We ran PBEsol on HSE06 geometries on a Co-on-Si substitution (Co_Si) in sinoite (disilicon dinitride oxide) (charge -1, spin 2, about C1 symmetry, nucleus: Si with 1 O at 1.63 Å and 3 N at 1.68 to 1.74 Å, 2.96 Å from the atom with the most spin) and found that its atomic spin population (Voronoi partitioning) is 0.020 electrons.
We ran RPBE//rev-vdW-DF2 on the reaction SiH3N(CH3)2* → SiH2N(CH3)2* + H* on Si-terminated IrSi(011) (axes b < a < c) precovered with 3.8 N(CH3)2 per nm² (1.57 nm² cell) (remark: the layer rearranges into a higher form than its reference, and a lower one may exist; the clean surface's value is doubtful) and found that its change in apparent activation energy relative to the clean surface, both measured from the gas phase is 2.22 eV.
When the ligand transfer O* + COCl2 → O-COCl* + Cl*, which hands Cl to a top Si atom (originally bonded to 4 O) on amorphous SiO2 with 1.4 free OH per nm² (1.45 nm² cell) is calculated with ωB97M-V//r²SCAN+rVV10 with a CCSD(T) cluster correction (remark: not checked against measurements; one patch of a glass that a learned potential made; the site is in a strained three-membered ring; the surface is metastable, as it has a lower form), the adsorption energy of the reactant in the initial state, negative when bound is -0.58 eV and the energy change from the separated reactants to the product is -1.44 eV.
We ran DFT-HSE06 on an Al vacancy adjacent to a Zn-on-Al substitution (V_Al–Zn_Al) in α-alumina (R-3c) (minimum-energy configuration at every charge state) (remark: the pair may not be bound; the supercell may bias an open shell's anisotropy; not checked against measurements) and found that its rate of change of the formation energy with equibiaxial tensile strain in (001), charge -3, Fermi level at the top of the valence band is -478 meV/%, its strain derivative of the defect formation energy for uniaxial stress along [100] (tensile strain positive), charge state -3, E_F at the VBM, minimum over defect orientations is -180 meV/% and its formation energy change per unit tensile strain under [100] uniaxial stress, highest value over orientations, q = -3, E_F at the valence band maximum is -148 meV/%.
When the aqueous cleavage of the Si-Si bond of SiH2-Si on an edge of a ten-atom cage cut from silicon and capped with H, as on a (100) face (a cluster model of silicon) by F⁻ with NH4⁺ (3 further explicit waters, etchant at 1 mol/L, its parts already together, associative path) is calculated with ωB97M-V/C-PCM//B3LYP-D4 (remark: this method missed its lab check; the change with temperature is unreliable), the log10 of the Eyring rate constant per bond (s⁻¹) at 80 °C and 1 M preassociated etchant is -2.9.
We ran r²SCAN-D4//ωB97X-D3(BJ) on the gas-phase dissociation Mg(EtCp)(OH) → Mg(OH) + EtCp (remark: not checked against measurements) and found that its 0 K bond dissociation energy is 3.26 eV.
We ran DFT-r2SCAN on 0.781 at.% Se-substituted Si (Fd-3m, impurity density 3.9×10²⁰ cm⁻³) (periodically doped with neutral impurities, r2SCAN cell parameters from before doping, excluding SOC) (remark: not checked against measurements; its carriers are neither clearly free nor bound) and found that its calculated mean energy of the in-gap impurity band above the valence band maximum is 0.71 eV, its calculated offset from the valence band maximum to the bottom of the in-gap dopant band is 0.39 eV, its calculated in-gap impurity band top (VBM = 0) is 0.82 eV, its occupied fraction of the impurity-derived gap states is 93 %, its projection of the in-gap impurity band onto the Se atom is 12 % and its combined contribution of the sites adjacent to the Se dopant to the in-gap defect band is 33 %.
When S on Si's site next to Te on Si's site in diamond cubic Si (Fd-3m) (charge +1, spin 1/2, about Cs symmetry, nucleus: S with 3 Si at 2.29 to 2.31 Å, part of the defect, 2.31 Å from the atom with the most spin) is calculated with DFT-HSE06 (remark: probably depends on the cell's size; sensitive to the k-mesh; the isotropic part lacks core polarization), the ³³S Fermi contact hyperfine coupling is 146 MHz and the anisotropic ³³S hyperfine parameter b (A∥ = a + 2b) is 2.02 MHz.
We ran rev-vdW-DF2 on SiF4 adsorbed on Si-terminated Mo3Si(110) precovered with 14.8 F per nm² (1.35 nm² cell) (remark: the surface itself rearranges; the layer rearranges into a lower form than its reference; may include a further rebuilding of the surface) and found that its sum of net atomic Bader charges over the adsorbate is 0.00 e, its adsorption-induced work function shift Δφ is -0.06 eV and its harmonic ν_max of the adsorbate is 994 cm⁻¹.
We ran ωB97X-D3(BJ) on gaseous Ti(NMe2)3(OSiH3) (name: tris(dimethylamido)(siloxo)titanium) and found that its distance between the central Ti atom and a coordinating N atom is 1.877 angstrom, its r(Ti-O) is 1.846 angstrom, its N–Ti–N valence angle is 107 ° and its nitrogen–titanium–oxygen angle is 112 °.
We ran DD-r²SCAN on a Sr-on-Al substitution (Sr_Al) in 2H-aluminum nitride (μ_tot(q = +1) = 2 μB, μ_tot(q = 0) = 1 μB) (remark: such values missed their lab check) and found that its vertical emission energy for radiative electron capture at charge state +1 is 4.51 eV, its vertical photoionisation energy for electron release from charge state 0 is 6.21 eV, its E_em^vert (h⁺ capture, initial q = 0) is 0.44 eV and its vertical optical transition energy for hole ionization at q = +1 is 2.14 eV.
When a Ga atom (bonded to 5 O; 2.96 Å from the defect) at interstitial H (charge +1; as a hydroxyl; nearest metals Zn at 2.3 Å, Ga at 2.4 Å, Zn at 2.8 Å, Ga at 3.0 Å and Ga at 3.1 Å) in amorphous Ga-Zn-O with Ga:Zn = 2:1 is calculated with LAK on r²SCAN geometries (remark: such values missed their lab check; a learned potential made the glass), the gallium-71 quadrupolar coupling C_Q is -11.3 MHz.